Calculated properties

Compound  Space group  Method  net magnetic moment μ [μ_B/atom]
KLiPaS₃  Cmcm  r²SCAN  0.00
Fe₂Pd₂Au  C2/m  r²SCAN  1.41
Bi₆PuO₁₂  P1̄  r2SCAN+U  0.11
Y8NiAg2  C2/m  r²SCAN  0.00